First-principles data

Formula  Space group  Case  Theory  Remark  Result  experimental value
ZrGeO4  Cmmm, #65  -  PBE+U  -  hole mass (harmonic mean over directions) 1.776 m_e  -
WMoTe4  -  sheet, +1.2% biaxial strain in its plane  DFT (PBEsol)  -  hole mass (harmonic mean over directions) 0.515 m_e; energy relative to the unstrained cell 3.136 meV/atom; mean in-plane stress, positive in tension 1.283 N/m  -
Pb7GeO8  Cm  -  DFT (r2SCAN)  doubtful  hole mass (harmonic mean over directions) 4.262 m_e  -
Cs2LiGaCl6  R-3m, #166  -  DFT (PBEsol)  -  hole mass (harmonic mean over directions) 1.594 m_e  -
In2Al8P5Sb5  Cm  +4.5% uniaxial strain along [010], other dimensions held  DFT (r2SCAN)  -  hole mass (harmonic mean over directions) 0.348 m_e; energy relative to the unstrained cell 18.46 meV/atom; uniaxial stress, positive in tension 4.936 GPa  -
cubic perovskite PbZrO3  -  -  r²SCAN+rVV10  doubtful  hole mass (harmonic mean over directions) 1.557 m_e  -
InAl2N3  Immm, #71  -  DFT (r2SCAN)  doubtful  hole mass (harmonic mean over directions) 0.714 m_e  -
LuAlO3  R32, #155  -  revPBE  doubtful  hole mass (harmonic mean over directions) 1.651 m_e  -
K2Na2H4SeS3  Cm, #8  applied [100]–[010] shear of +2.25%  DFT (PBE)  -  hole mass (harmonic mean over directions) 0.975 m_e; energy relative to the unstrained cell 0.535 meV/atom; shear stress 0.203 GPa  -
In2GeSnO7  Cm, #8  -  DFT (PBEsol)  -  hole mass (harmonic mean over directions) 2.041 m_e  -
TlVC2  R3m  -  AM05  doubtful  hole mass (harmonic mean over directions) 0.585 m_e  -
Cs2ZrBrI5  I4mm, #107  -  DFT (LDA)  -  hole mass (harmonic mean over directions) 0.588 m_e  -
CrAsO4  Cmcm, #63  -  SCAN  not the ground state  hole mass (harmonic mean over directions) 2.166 m_e; largest spin moment on one atom 2.827 μB  -
MgZnO2  Pm, #6  ε_biax = -1% in the (010) plane  GLLB-SC  -  hole mass (harmonic mean over directions) 1.143 m_e  -
Pb2ZrTiO6  Pmm2, #25  ε_biax = +1.5% in the (001) plane  DFT (r2SCAN)  doubtful: the cells may differ in a second way, such as a distortion that only some of them made, so their differences needn't come from the stated change  hole mass (harmonic mean over directions) 0.568 m_e  -
Al2TeSe  R3m  -  r²SCAN+rVV10  -  hole mass (harmonic mean over directions) 0.419 m_e  -
WMoO6  Pm, #6  +3% (001) biaxial strain, out-of-plane dimension fixed  revPBE  doubtful  hole mass (harmonic mean over directions) 1.930 m_e  -
In4PAs3  R3m  -  LAK  -  hole mass (harmonic mean over directions) 0.131 m_e  -
CdZnS2  P3m1, #156  uniaxial strain ∥ [11-20]: +3%  DFT (PBE)  -  hole mass (harmonic mean over directions) 0.394 m_e; energy relative to the unstrained cell 3.456 meV/atom; uniaxial stress, positive in tension 1.728 GPa  -
ZrTiO4  I-4m2  -1% biaxial strain in the (001) plane  DFT (PBE)  -  hole mass (harmonic mean over directions) 3.332 m_e; energy relative to the unstrained cell 1.946 meV/atom; mean in-plane stress, positive in tension -2.345 GPa  -
rock-salt CuBr  -  -  GFN1-xTB (tight binding)  doubtful  hole mass (harmonic mean over directions) 1.700 m_e  CuBr (F-43m): hole mass = 1.4 m_e (from emission band temperature shift, exciton-electron collision emission)
PbSnBr4  P4/nmm, #129  -  TASK  -  hole mass (harmonic mean over directions) 1.166 m_e  -
Bi2InGaO6  P-6m2, #187  under 3 GPa pressure  DFT (PBEsol)  -  hole mass (harmonic mean over directions) 1.305 m_e  -
ScTaO4  I-4m2, #119  -  DFT (r2SCAN)  -  hole mass (harmonic mean over directions) 1.798 m_e  -